DFT results

1. La6Ge3N2 (space group I4/mmm): r²SCAN spectral position of the reflectivity minimum 740 nm, reflectance at the dip 36 %
2. TlAcTe2 (space group R-3m): r2SCAN+rVV10 m_e* (∥ ab) 0.46 m0, electron mass parallel to the c-axis 1.1 m0
3. Nb4GaC2 (space group Cmcm): r²SCAN volume-normalised absorption cross-section of a small spherical particle in water over 400–700 nm 13 μm²/μm³, volume-normalised absorption cross-section of a small spherical particle in water over 700–1350 nm 4.5 μm²/μm³
4. Tl12O5Se (space group C2/m): r2SCAN+rVV10 V_zz(Se) 1.08 ×10²¹ V/m², Se-site field-gradient asymmetry parameter 0.09
5. Ca3YAs3 (space group P213): r2SCAN shifted to the HSE06 gap absorption coefficient at 589 nm from direct transitions 8.7 per μm, ideal solar cell efficiency for a 0.5 μm thick absorber with direct absorption only 26.8 %
6. Ta5Ir4Au (space group P4/mmm): r²SCAN plasma energy 6.33 eV, rms electron group velocity at E_F 5.88 ×10⁵ m/s, product of resistivity and mean free path 7.62 ×10⁻¹⁶ Ω m², smallest principal plasma frequency 5.09 eV, Drude plasma energy (maximum over directions) 6.86 eV, best-axis ρλ 6.27 ×10⁻¹⁶ Ω m²
7. PtAu2 (space group R-3m): r²SCAN mean Bader basin volume V_Bader of Pt 16.7 Å³, mean Bader basin volume V_Bader of Au 16.7 Å³
8. SrYCuTe3 (space group Cmcm): r2SCAN+rVV10 mean Bader basin volume V_Bader of Sr 20.4 Å³, mean Bader basin volume V_Bader of Y 15.9 Å³, mean Bader basin volume V_Bader of Cu 16.2 Å³, mean Bader basin volume V_Bader of Te 41.2 Å³
9. BaCaMg2Ge2 (space group P-3m1): r²SCAN V_zz(Ba) -3.61 ×10²¹ V/m², Ba-site field-gradient asymmetry parameter 0.00, magnitude of e²qQ/h at the Ba site 20.6 MHz, highest-frequency Ba NQR line 10.3 MHz, V_zz(Ca) 0.25 ×10²¹ V/m², Ca-site field-gradient asymmetry parameter 0.00
10. CsK2NpO4 (space group C2/m): r2SCAN+U ΔE_f -2.41 eV per atom
11. Zr4AlN2 (space group Cmcm): r²SCAN volume-normalised absorption cross-section of a small spherical particle in water over 400–700 nm 16 μm²/μm³, volume-normalised absorption cross-section of a small spherical particle in water over 700–1350 nm 5.7 μm²/μm³
12. TiVZn4 (space group P4/mmm): r²SCAN ρλ along the worst axis 34.1 ×10⁻¹⁶ Ω m², degree of transport spin polarisation 2 %
13. SrLa2Ta2N6 (space group I4/mmm): r²SCAN N 2p orbital occupancy per atom 4.1, nitrogen 2p band centre (filled states only, valence band top at zero) -2.94 eV
14. BaGaH4I (space group C2/m): r²SCAN m_e*[010] 0.47 m0, electron mass 6° off the ab-plane normal 0.50 m0, m_e* (6° from [100]) 2.7 m0
15. inverse spinel magnesium indium oxide (space group Imma): GW (G₀W₀@r2SCAN) computed energy band gap 3.52 eV
16. HfWCr4 (space group F-43m): r²SCAN ΔE_f 0.17 eV per atom